DFT results

Within PBEsol+DMFT, Pt-site Au (next to 8 Ni and 4 Pt) in Ni5Pt3 (space group Cmmm) (1 out of 12) is found to have a largest screened d-shell local moment in the paramagnetic phase of 0.360 μ_B and a largest instantaneous d-shell magnetic moment of 1.062 μ_B.
The (100) surface of H4PdRb2 (space group P42/mnm) (8.7 Å thick film) was studied in PBEsol+DMFT, where its largest screened d-shell local moment in the paramagnetic phase equals 0.019 μ_B and its largest instantaneous d-shell magnetic moment equals 0.660 μ_B.
Within PBEsol+DMFT, vanadium-site Ti in D022 Pd3V (space group I4/mmm) (1 out of 8) is found to have a largest screened d-shell local moment in the paramagnetic phase of 1.128 μ_B and a largest instantaneous d-shell magnetic moment of 2.234 μ_B.
Within PBEsol+DMFT, the (001) surface of MoSi10W4 (space group C2/m) (14.8 Å thick film) is found to have a largest screened d-shell local moment in the paramagnetic phase of 0.039 μ_B, a largest instantaneous d-shell magnetic moment of 1.670 μ_B and a quasiparticle mass enhancement of 1.006.
A neutral Sn-on-Co antisite defect in CoFe2Sn (space group F-43m) (supercell of 32 atoms) was studied in PBEsol+DMFT, where its largest screened d-shell local moment in the paramagnetic phase equals 2.494 μ_B and its largest instantaneous d-shell magnetic moment equals 2.701 μ_B.
Au2Nb3 (space group I4/mmm) was studied in PBEsol+DMFT, where its largest screened d-shell local moment in the paramagnetic phase equals 0.092 μ_B and its largest instantaneous d-shell magnetic moment equals 1.756 μ_B.
OTi3Zr (space group Pm-3m) was studied in PBEsol+DMFT, where its largest screened d-shell local moment in the paramagnetic phase equals 0.148 μ_B, its largest instantaneous d-shell magnetic moment equals 1.620 μ_B and its quasiparticle mass enhancement equals 1.192.
Within PBEsol+DMFT, a neutral Ni-site vacancy in L21 CuNi2Sb (supercell of 32 atoms) is found to have a largest screened d-shell local moment in the paramagnetic phase of 0.058 μ_B and a largest instantaneous d-shell magnetic moment of 0.935 μ_B.
The (110) surface of β-Co2O7P2 (15.0 Å thick film) was studied in PBEsol+DMFT, where its largest screened d-shell local moment in the paramagnetic phase equals 2.942 μ_B and its largest instantaneous d-shell magnetic moment equals 2.954 μ_B.
Within PBEsol+DMFT, the (001) surface of MnCoGe (space group Pnma) (10.5 Å film) is found to have a largest screened d-shell local moment in the paramagnetic phase of 3.308 μ_B and a largest instantaneous d-shell magnetic moment of 3.510 μ_B.
The (010) surface of B4MnNbTa (space group Imm2) (6.4 Å thick film) was studied in PBEsol+DMFT, where its largest screened d-shell local moment in the paramagnetic phase equals 3.271 μ_B and its largest instantaneous d-shell magnetic moment equals 3.489 μ_B.
Within PBEsol+DMFT, BCo (space group Pnma) is found to have a largest screened d-shell local moment in the paramagnetic phase of 0.000 μ_B, a largest instantaneous d-shell magnetic moment of 1.404 μ_B and a quasiparticle mass enhancement of 1.286.